{"formula": "a-InGaZnO₄", "case": "O atom (bonded to 1 In and 2 Ga at 1.82 to 2.09 Å), melt-quench model no. 2, without defects", "xc": "HSE06 on r²SCAN geometries", "remark": "such values missed their lab check; a learned potential made the glass", "quadrupole coupling C_Q of ¹⁷O [MHz]": 5.15}